compound	symmetry	theory	formation energy from the elements [eV atom⁻¹]
H2InI3Br2	P1	rVV10	-0.57